{"formula": "metathesis reaction CuCl + AlH(CH3)2 → CuH + Al(CH3)2Cl in the gas phase", "xc": "transition-state theory with Eckart tunneling on CCSD(T)//ωB97X-D3(BJ)", "remark": "not checked against measurements; in ωB97M-V at 300 °C it's limited by collisions, so only an upper bound; overstated, as the saddle lies below the reactants; the pair may be trapped as a complex; its basis overbinds saddles with such heavy atoms, so the barrier is probably too low", "log10 of the rate constant in cm³ molecule⁻¹ s⁻¹ (100 °C, high-pressure limit)": -9.4, "log10 of the rate constant in cm³ molecule⁻¹ s⁻¹ (200 °C, high-pressure limit)": -9.4, "log10 of the rate constant in cm³ molecule⁻¹ s⁻¹ (300 °C, high-pressure limit)": -9.3, "log10 of the rate constant in cm³ molecule⁻¹ s⁻¹ (400 °C, high-pressure limit)": -9.3}
{"formula": "bare TiN(100) slab", "case": "reaction MoCp2H2 → MoH2(C5H5)* + C5H5* (MoCp2H2 = bis(cyclopentadienyl)dihydridomolybdenum) at a full inhibitor layer of bis(dimethylamino)dimethylsilane (bound by SiMe2(NMe2)2 → SiC4H12N* + C2H6N*; 1.1 per nm²), less one molecule per cell,, 1.78 nm² cell, gas at 10 Pa", "xc": "transition-state theory on r²SCAN+rVV10", "remark": "not checked against measurements; a spectator ligand has slipped on or left its metal; an unconfirmed saddle; its electronic state is in doubt; with estimated vibrations", "log10 of the net rate per site in s⁻¹, ignoring competing reactions (150 °C)": -7.0, "log10 of the net rate per site in s⁻¹, ignoring competing reactions (250 °C)": -3.2, "log10 of the net rate per site in s⁻¹, ignoring competing reactions (350 °C)": -0.5}
{"formula": "an isolated pair of neutral Fe and Rb atoms", "case": "lowest electronic state found, spin-unrestricted", "xc": "scalar-relativistic Hartree-Fock", "remark": "unlike r2SCAN's", "net number of unpaired spins (0.35 Å apart)": 5, "net number of unpaired spins (1.3 Å apart)": 3, "net number of unpaired spins (1.4 Å apart)": 3, "net number of unpaired spins (1.5 Å apart)": 3, "net number of unpaired spins (1.6 Å apart)": 3, "net number of unpaired spins (2.2 Å apart)": 5}
{"formula": "low-density amorphous InGaZnO4 (5.24 g/cm³)", "case": "O atom (bonded to 2 In and 1 Ga; 2.17 Å from the defect) at interstitial H (charge +1; as a hydroxyl; nearest metals In at 2.4 Å, In at 2.6 Å, Ga at 2.9 Å, Ga at 3.0 Å and Zn at 3.2 Å)", "xc": "HSE06 on r²SCAN geometries", "remark": "such values missed their lab check; a learned potential made the glass", "quadrupole coupling C_Q of ¹⁷O [MHz]": -3.33}
{"formula": "the gas-phase dissociation InMe(NH2)2⁻ → In(NH2)2 + CH3⁻", "xc": "ωB97M-V//ωB97X-D3(BJ)", "remark": "not checked against measurements", "dissociation energy at 0 K [eV]": 2.99}
{"formula": "amorphous multicomponent oxide with In, Ga and Zn cations in a mole ratio of 2:1:2", "case": "In atom (with a share of the trapped electrons; neighbours O at 2.15, 2.15, 2.17 and 2.20 Å; nearest metal Zn at 2.73 Å; 1.88 Å from the defect) at an O vacancy (charge 0; the missing O was bonded to 1 In, 1 Ga and 2 Zn; nearest metals Zn at 1.5 Å, Ga at 1.7 Å, In at 1.9 Å, Zn at 2.6 Å and Zn at 3.6 Å)", "xc": "DFT (r2SCAN)", "remark": "such values missed their lab check, which had only other elements; a learned potential made the glass", "quadrupole coupling C_Q of ¹¹⁵In [MHz]": -82, "field-gradient asymmetry η": 0.52}
{"formula": "hydrogen outdiffusion at the rhodium (111) surface", "case": "1.8 H atoms/nm², from its most stable site 2.15 to 4.3 Å deep to that up to 2.15 Å deep", "xc": "RPBE on rescaled rev-vdW-DF2 geometries", "overall barrier (without zero-point energy) [eV]": 0.43}
{"formula": "a-In-Zn-O (cation ratio In:Zn = 1:3)", "case": "H atom (of a hydroxyl; nearest O at 0.987 and 1.82 Å; its O has Zn at 1.98 Å (which has 4 O), In at 2.28 Å (5 O)) at interstitial H (charge +1; as a hydroxyl; nearest metals Zn at 2.3 Å, In at 2.7 Å, Zn at 2.7 Å, Zn at 2.8 Å and In at 2.8 Å)", "xc": "HSE06 on r²SCAN geometries", "remark": "such values missed their lab check, which had only other elements; a learned potential made the glass", "quadrupole coupling C_Q of ²H [MHz]": 0.234, "field-gradient asymmetry η": 0.02}
{"formula": "the gas-phase dissociation WHF2⁻ → WHF⁻ + F", "xc": "ωB97M-V//ωB97X-D3(BJ)", "remark": "not checked against measurements; a ground state's spin is unsure", "dissociation energy at 0 K [eV]": 5.83}
{"formula": "MgO", "case": "Zn_Mg, neutral, 1e20 defects/cm³", "xc": "HSE06 (partly with r²SCAN force constants) + T-matrix and Boltzmann transport", "remark": "the same calculation in r2SCAN missed its lab check", "reduction of the lattice thermal conductivity at 300 K [%]": 15, "added thermal resistivity at 300 K [m K/kW]": 3.2}
{"formula": "(010) YF3", "case": "top Y atom (originally bonded to 8 F) carrying 3 H (the surface has 3 F fewer), 1.66 nm² cell", "xc": "r²SCAN+rVV10", "Bader charge of the Y atom [e]": 2.27, "total Bader charge of the ligands [e]": -1.98, "outward displacement of the Y atom [Å]": -0.09, "length of the Y atom's shortest bond to the surface [Å]": 2.24, "number of the Y atom's remaining bonds to the surface": 5}
{"formula": "bare Pt(111)", "case": "HfCl4 adsorbed on a full inhibitor layer of ethanol (bound by EtOH → C2H5O* + ½ H2; 4.2 per nm²), 1.67 nm² cell", "xc": "transition-state theory on r²SCAN+rVV10", "remark": "not checked against measurements; the reference layer relaxed to a lower form; with estimated vibrations", "Arrhenius activation energy of molecular desorption (250 °C) [eV]": 1.60, "log10 of the prefactor of molecular desorption in s⁻¹ (250 °C)": 17.2, "log10 of the rate constant of molecular desorption in s⁻¹ (150 °C)": -1.8, "log10 of the rate constant of molecular desorption in s⁻¹ (250 °C)": 1.8, "log10 of the rate constant of molecular desorption in s⁻¹ (350 °C)": 4.3}
{"formula": "amorphous Si3N4, surface groups: 4.3 NH2/nm² + 4.3 NH/nm²", "case": "bis(ethylbenzene)molybdenum adsorbed on a full inhibitor layer of acetic acid (bound by AcOH + NH2* → C2H3O2* + NH3; 4.3 per nm²), less one molecule per cell,, 1.16 nm² cell", "xc": "transition-state theory on rev-vdW-DF2//r²SCAN+rVV10", "remark": "not checked against measurements; one patch of a glass that a learned potential made; the slab has a lower form; with estimated vibrations", "Arrhenius activation energy of molecular desorption (250 °C) [eV]": 0.79, "log10 of the rate constant of molecular desorption in s⁻¹ (150 °C)": 9.1, "log10 of the rate constant of molecular desorption in s⁻¹ (250 °C)": 10.9, "log10 of the rate constant of molecular desorption in s⁻¹ (350 °C)": 12.1}
{"formula": "layered hexagonal AlN doped with 4.17 cat% Lu, held flat", "case": "stress-free, one quasi-random Al46Lu2N48 cell", "xc": "r²SCAN+rVV10", "remark": "not checked against measurements", "lattice constant a [Å]": 3.315, "lattice constant c [Å]": 4.174}
{"formula": "elementary step HCN* → CN* + H* at the Al/Ni-terminated (110) surface of NiAl", "xc": "rev-vdW-DF2", "remark": "not checked against measurements", "reaction energy (each species adsorbed separately) [eV]": -0.02}
{"formula": "polar o-HfO2 with 6.25% of the cations replaced by Ce", "case": "(001) film at -1% biaxial strain, one quasi-random Hf30Ce2O64 cell", "xc": "r²SCAN+rVV10", "remark": "not checked against measurements", "mean static permittivity (at fixed strain)": 21.3, "static permittivity normal to the film (at fixed strain)": 22.4, "mean optical permittivity": 4.88, "static permittivity along the long axis a (at fixed strain)": 19.0, "static permittivity along b (at fixed strain)": 22.7, "static permittivity along the polar axis c (at fixed strain)": 22.4}
{"formula": "chlorine-covered silicon (001)-2×1 surface containing rebonded SB steps", "case": "reaction SiH3(g) + Cl* → SiH3Cl(g) (abstraction by a radical) at a surface Si atom that is rebonded to a step, 4.73 nm² cell", "xc": "HSE06-D3(BJ)//r²SCAN+rVV10 with a CCSD(T) cluster correction", "remark": "r2SCAN+rVV10 missed its lab check on barriers; a barrierless path may exist", "overall barrier (largest rise from any state to a later one, desorption included) [eV]": 0.41}
{"formula": "α-cristobalite SiO2(101) with 4.9 NH2 per nm²", "case": "etch step (*O)3Si(NH2) + HF(g) + NH3(g) → (*O)2SiF(NH2) + *OH + NH3(g) (HF breaking the Si-O back bond, with NH3 as the proton's relay), 1.63 nm² cell", "xc": "r²SCAN+rVV10", "remark": "the surface is metastable, as it has a lower form", "zero-point correction to the activation barrier (from the adsorbed state) [eV]": 0.02, "zero-point correction to the transition-state energy (relative to the separated reactants) [eV]": 0.18, "zero-point correction to the co-adsorption energy of both molecules before reaction [eV]": 0.17, "zero-point correction to the reaction energy (from the separated reactants to the separated products) [eV]": 0.12}
{"formula": "m-ZrO2(-111), clean surface", "case": "etch step CH3Cl(g) → CH3 (on 1 O) + Cl (on 1 Zr) (CH3Cl breaking its C-Cl bond), 1.33 nm² cell", "xc": "transition-state theory on rev-vdW-DF2//r²SCAN+rVV10", "remark": "not checked against measurements", "log10 of the rate of crossing the barrier in s⁻¹ (from the gas at 1 Torr, per free site, 25 °C)": -11.3, "log10 of the rate of crossing the barrier in s⁻¹ (from the gas at 1 Torr, per free site, 250 °C)": -5.7, "log10 of the rate of crossing the barrier in s⁻¹ (from the gas at 1 Torr, per free site, 600 °C)": -2.5, "log10 of the rate constant of crossing the barrier in s⁻¹ (from the adsorbed state, 25 °C)": -10.2, "log10 of the rate constant of crossing the barrier in s⁻¹ (from the adsorbed state, 250 °C)": -0.4, "log10 of the rate constant of crossing the barrier in s⁻¹ (from the adsorbed state, 600 °C)": 4.9}
{"formula": "MoCl5/CH3CH2OH thermal ALD process for Mo on Mo(110)", "case": "doses: 10 Pa for 2 s then 100 Pa for 10 s, with 5 s purges", "xc": "a mean-field microkinetic model on optB88-vdW//rev-vdW-DF2 (worse than guessing on published processes)", "remark": "this model missed its lab check; no growth of Mo, with solid MoCl2 favoured; that may be false, as this functional puts deposition too far uphill", "net Mo growth per cycle (100 °C) [atoms/nm²]": 0.00, "net Mo growth per cycle (200 °C) [atoms/nm²]": 0.00, "net Mo growth per cycle (300 °C) [atoms/nm²]": 0.00, "net Mo growth per cycle (400 °C) [atoms/nm²]": 0.00}
{"formula": "hydrogen-terminated AlN(0001) surface", "case": "reaction Al(CH3)3(g) + H* → Al(CH3)2* + CH4(g) (exchange with a surface group; the molecule's C atom bonds to the surface group's H atom, and the rest of the molecule stays on the surface) at a surface Al atom, H on three top atoms in four, 1.00 nm² cell", "xc": "RPBE//r²SCAN+rVV10", "remark": "not checked against measurements; other bonds change too", "activation barrier (from the start of the path) [eV]": 1.96, "transition-state energy (relative to the separated reactants) [eV]": 1.05, "reverse barrier (from the adsorbed products) [eV]": 2.18}
{"formula": "OH-covered monoclinic HfO2(-111) (2.3 terminal OH nm⁻², 2.3 bridging OH nm⁻²)", "case": "band of the skeletal bend at C bonded to C and three F (mixed with the skeletal bend at C bonded to C and two O; antisymmetric C-F stretch of CF bonded to C and two F; the 2nd highest in wavenumber of 4 such; one mode per cell) at the reacting site after the step OH* + CF3COOH → O2CCF3* + H2O, 1.3 nm² cell", "xc": "DFT (PBEsol)", "remark": "such values missed their lab check in r2SCAN+rVV10; the product may have lower forms", "harmonic wavenumber [cm-1]": 598}
{"formula": "Ta", "sg": "No. 229", "case": "(7 7 -2) face, unreconstructed, vicinal to (110)", "xc": "r²SCAN+rVV10 on rescaled PBEsol geometries", "remark": "not checked against measurements", "surface energy [J/m²]": 3.04}
{"formula": "amorphous SiBCN containing 8 atomic percent hydrogen (modeled as Si28B24N54C8H10)", "case": "reaction Si-C + NH3 → Si-NH2 + H-C of one molecule with one Si-C bond, at one 1.82 Å bond picked as typical, with the attacked Si bonded to 3 N and 1 C, and the leaving C to 2 B and 2 Si at angles of 104°, 111° and 119° to the bond", "xc": "PBE0-D3(BJ) on r²SCAN+rVV10 geometries", "remark": "the same calculation in r2SCAN+rVV10 missed its lab check on reaction energies; the glass is a bond-switching model; other bonds change too; this glass's gap and easiest reactions may be those of defects", "reaction energy (from the free gas and the empty glass, negative if favourable) [eV]": 6.10}